Calculated properties

| compound | symmetry | case | theory | remark | result |
|---|---|---|---|---|---|
| Na2H2ClF3 | Pm | +4.5% biaxial strain in the (001) plane, other dimensions held | r2SCAN meta-GGA | - | strain energy 8.467 meV per atom; mean in-plane stress (negative in compression) 1.929 GPa |
| rock salt InN | Fm-3m | -2.4% biaxial strain in the (110) plane | DFT (PBEsol) | - | strain energy 17.26 meV per atom; mean in-plane stress (negative in compression) -9.458 GPa |
| Sc2InGaN4 | R3m | +0.8% uniaxial strain along [0001] | SCAN+rVV10 | - | strain energy 0.763 meV per atom; stress along the uniaxial loading direction (positive for tension) 3.303 GPa |
| GaBP2 | P-4m2 | +2.4% biaxial strain in the (110) plane, other dimensions held | DFT-LDA | - | strain energy 15.32 meV per atom; mean in-plane stress (negative in compression) 6.402 GPa |
| NbAs | I41md | -2.4% biaxial strain in the (100) plane | r2SCAN meta-GGA | - | strain energy 16.77 meV per atom; mean in-plane stress (negative in compression) -6.390 GPa |
| chalcopyrite CdGeAs2 | - | -3% uniaxial strain along [110] | SCAN | - | strain energy 5.760 meV per atom; stress along the uniaxial loading direction (positive for tension) -2.507 GPa |
| TiNb5W2Al4 | I4mm | +3.6% shear strain between [110] and [001] | MACE-MPA-0 (machine-learned potential) | doubtful: the cells may differ in a second way, such as a distortion that only some of them made, so their differences needn't come from the stated change | strain energy -5.817 meV per atom |
| Sr2CdO3 | Imm2 | +2.4% biaxial strain in the (001) plane, other dimensions held | DFT (PBEsol) | doubtful | strain energy 11.76 meV per atom |